Calculated properties

Compound	Case	Method	Binding energy Eb of one inserted Cu atom [eV]	Relaxation volume of one Cu interstitial [Å3]	Change in total magnetic moment of the cell on adding one Cu atom [Bohr magnetons]
β′-Gd2Mo3O12	Cu_i defect	r²SCAN	-2.15	-9.8	1